First-principles data

| compound | space group | functional | remark | result |
|---|---|---|---|---|
| LaPt4Al3 | R-3m | DFT-HSE06 | without LO-TO splitting | highest phonon wavenumber at q = 0 (without LO–TO splitting) 361 cm^-1 |
| SnGeSi4 | Cm | TASK | - | calculated energy band gap 0.79 eV |